crystal, space group, system, method, computed max. energy gap near E_F [eV], computed energy separation between the highest filled and lowest empty states [eV]
NaBa4CuC2O10, I-42m, -, evGW0@r2SCAN, 3.916, 3.916
CsMgInAs2, C2/m, "neutral Cs vacancy, supercell of 30 atoms", TASK, 1.880, 0.000